Task: estimate the rev-vdW-DF2 result for K2CuAsCl6 (space group Fm-3m).
Answer: hole mass (harmonic mean over directions) 0.363 m_e, shear modulus (Hill average) 15.00 GPa, Young's modulus (Hill average) 39.68 GPa, elastic constant C11 57.70 GPa and elastic constant C12 27.20 GPa

Q: What does revPBE+D3(BJ) give for RbAgO (space group P4/nmm) (on the lattice of RbKO) (remark: doubtful)?
A: The hole mass (harmonic mean over directions) is 3.068 m_e.

Task: estimate the PBE result for K2NaCl3 (space group I4/mmm).
Answer: hole mass (harmonic mean over directions) 1.966 m_e

Task: estimate the PBE result for HfGeSi4N8 (space group R3m, #160).
Answer: hole mass (harmonic mean over directions) 0.631 m_e

Q: What does r²SCAN give for Li3PS2Se2 (space group Fmm2)?
A: The hole mass (harmonic mean over directions) is 1.321 m_e.

Q: What does SCAN give for KBiSn2O6 (space group P4/mmm, #123) (remark: doubtful)?
A: The hole mass (harmonic mean over directions) is 1.644 m_e.

Q: What does PBEsol give for Ge3Si3N8 (space group Cc, #9)?
A: The hole mass (harmonic mean over directions) is 1.412 m_e.

Task: estimate the PBE result for MgCd2ZnO4 (space group Pm, #6) (uniaxial [001] strain of +3%) (remark: doubtful).
Answer: hole mass (harmonic mean over directions) 0.375 m_e

Task: estimate the PBEsol result for Na3Ag3O2I2 (space group P-4m2, #115) (ε_biax = -1% in the (001) plane) (remark: doubtful).
Answer: hole mass (harmonic mean over directions) 1.244 m_e

Q: What does PBE give for RbCl (space group Pm-3m, #221)?
A: The hole mass (harmonic mean over directions) is 1.447 m_e.

Q: What does PBE give for K2Au2GeSe4 (space group Fddd) (remark: doubtful)?
A: The hole mass (harmonic mean over directions) is 0.903 m_e.

Task: estimate the RPBE result for In2AlGaO6 (space group R3, #146).
Answer: hole mass (harmonic mean over directions) 1.749 m_e

Q: What does PBE give for Na2MnCl4 (space group Pbam, #55) (uniaxial [001] strain of -1.5%) (remark: doubtful)?
A: The hole mass (harmonic mean over directions) is 2.936 m_e.

Task: estimate the PBE result for Cs2Ge2Cl3I3 (space group P-4m2, #115).
Answer: hole mass (harmonic mean over directions) 0.046 m_e

Q: What does r2SCAN+rVV10 give for BaSrZr2O6 (space group P4/mmm, #123) (+1.8% [100]/[001] shear strain) (remark: doubtful)?
A: The hole mass (harmonic mean over directions) is 1.267 m_e.

Task: estimate the RPBE+D3 result for MgZnSe2 (space group P3m1, #156).
Answer: hole mass (harmonic mean over directions) 0.376 m_e

Task: estimate the PBEsol result for K3AgCr2O8 (space group P-3m1, #164) (remark: doubtful).
Answer: hole mass (harmonic mean over directions) 5.110 m_e

Q: What does SCAN give for Ge2ZrTiO6 (space group Amm2)?
A: The hole mass (harmonic mean over directions) is 0.778 m_e.

Task: estimate the PBE result for B6N5P (space group R3, #146) (ε_biax = -3.6% in the (0001) plane).
Answer: hole mass (harmonic mean over directions) 0.753 m_e

Q: What does TPSS give for rhombohedral BiFeO3 (ε_biax = +0.75% in the (0001) plane)?
A: The hole mass (harmonic mean over directions) is 3.204 m_e and the largest spin moment on one atom is 3.755 μB.
Experimentally, unstrained BiFeO3 (R3c) has an ordered moment of 3.75 μB (for Fe).

Task: estimate the PBE result for MgCdPb2O4 (space group Pm) (remark: doubtful).
Answer: hole mass (harmonic mean over directions) 2.781 m_e

Task: estimate the r²SCAN result for Ga4ScAlN6 (space group Cm, #8) (remark: doubtful).
Answer: hole mass (harmonic mean over directions) 0.584 m_e

Q: What does LDA give for Ga4TeSe2S (space group Cm, #8) (+2.4% (001) biaxial strain, out-of-plane dimension fixed) (remark: doubtful: the gap is so narrow that the bands may be inverted)?
A: The hole mass (harmonic mean over directions) is 0.280 m_e.

Task: estimate the WC result for Rb2CaH2Cl2 (space group P4/mmm, #123) (remark: doubtful).
Answer: hole mass (harmonic mean over directions) 1.943 m_e

Task: estimate the PBEsol result for a sheet of Al2SeS (remark: doubtful).
Answer: hole mass (harmonic mean over directions) 2.146 m_e

Task: estimate the r²SCAN result for Na3NbS4 (space group I-43m, #217).
Answer: hole mass (harmonic mean over directions) 0.863 m_e

Task: estimate the TPSS result for Pb2Cd2SnS5 (space group R3m).
Answer: hole mass (harmonic mean over directions) 0.353 m_e

Q: What does PBE give for Pb2ZrTiO6 (space group Amm2, #38)?
A: The hole mass (harmonic mean over directions) is 0.571 m_e.

Task: estimate the LDA result for Sc2InGaO6 (space group R3, #146) (remark: doubtful).
Answer: hole mass (harmonic mean over directions) 1.704 m_e

Task: estimate the r²SCAN result for WMoTe4 (space group P-6m2, #187) (remark: doubtful).
Answer: hole mass (harmonic mean over directions) 0.540 m_e

Task: estimate the PBEsol result for SiO2 (space group C2/c) (-1.6% biaxial strain in the (010) plane) (remark: doubtful).
Answer: hole mass (harmonic mean over directions) 2.891 m_e

Task: estimate the LDA result for LuAl2GaO6 (space group R3, #146).
Answer: hole mass (harmonic mean over directions) 3.006 m_e